Simulation summary

formula & symmetry & system & theory & remark & result \\
\hline
SbPS & P4/nmm & - & HSE12 & - & calculated VBM–CBM gap 0.00 eV \\
MnPd8 & I4/mmm & spins alternating (001) planes & hybrid DFT (HSE06) & - & electronic density of states near the Fermi level (within about 0.4 eV) 0.649 states/eV per atom; highest spin moment of any atom 4.480 μB \\
Ba7Sb3N2 & I4/mmm & - & PET-MAD-S 1.6 (machine-learned potential) & - & VRH shear modulus G 18.54 GPa; VRH Young's modulus 47.70 GPa; elastic stiffness coefficient c11 59.64 GPa; elastic stiffness coefficient c12 25.34 GPa; elastic stiffness coefficient c13 25.98 GPa; elastic stiffness coefficient c33 61.07 GPa \\
Sc2IrNi2Pt & C2/c & - & optB88-vdW & doubtful: it includes the strain energy of another functional's geometry & relative energy E_rel (reference: C2/m ordering) 12.90 meV per atom \\